Calculated properties

biaxially strained (−3.0%) clean Si(001)-(2×1), neutral S atom on Si's site, in-plane supercell area 2.22 nm² by r²SCAN+rVV10 (remark: includes a rearrangement of the surface) => ⟨d(S–host)⟩, layer 4, under a dimer row 2.18 angstrom